Crystal	System	Functional	Remark	Initial-state Zn 1s core-level binding energy shift relative to the Zn average in the defect-free film [eV]	Zn 1s BE shift (initial state only, same atom, defective minus pristine) [eV]
amorphous InGaZnO4 of low density (4.75 g/cm³)	Zn atom (bonded to 3 O; 3.21 Å from the defect) at an O vacancy (charge 0; the missing O was bonded to 1 In and 2 Ga; nearest metals Ga at 1.5 Å, In at 1.9 Å, Ga at 2.7 Å, Zn at 3.2 Å and Zn at 3.3 Å)	r²SCAN	not checked against measurements; a learned potential made the glass; with the core hole its sign may differ	0.78	-0.05